Calculated properties

| crystal | case | functional | result |
|---|---|---|---|
| the reactant complex of the gas-phase protolysis RuF5 + CH3CH(CH3)OH → Ru(CH3CH(CH3)O)F4 + HF | quartet | ωB97X-D3(BJ) | Ru-F internuclear distance for the bond broken in going from reactants to products 1.85 Å; Mayer bond order of the Ru–F bond broken in the reaction 0.83; H-O internuclear distance for the bond broken in going from reactants to products 0.97 Å; Mayer bond order of the H–O bond broken in the reaction 0.92; separation of the ruthenium and oxygen atoms between which the reaction forms a bond 2.07 Å; Mayer bond order (MBO) of the Ru–O bond created during the reaction 0.48 |
| protolytic cleavage of a ligand from RuF5 by (CH3)3CNH2 yielding Ru((CH3)3CNH)F4 and HF in the gas phase | - | ωB97X-D3(BJ) | Ru–F bond distance (reacting bond, first reactant) 1.83 Å; MBO(Ru–F) for the reacting bond in the first reactant 0.89; Ru partial charge in the first reactant (Hirshfeld scheme) 1.02 e; reacting H-N bond distance in reactant 2 1.02 Å; Mayer bond order (MBO) of the reactive H–N bond in the second reactant 0.99 |